First-principles data

Crystal & Space group & Theory & Result \\
\hline
PbHg2I6 & P1 & r²SCAN+rVV10 & net magnetization 0.00 μ_B/atom \\
Tl$_2$Sn$_2$Te$_3$ (thallium tin telluride) & C2/m & r²SCAN+rVV10 & density ρ 7.24 g cm⁻³; decomposition energy ΔE$_d$ (compound minus competing phases) 37 meV atom⁻¹; E$_{coh}$ per atom 3.01 eV/atom \\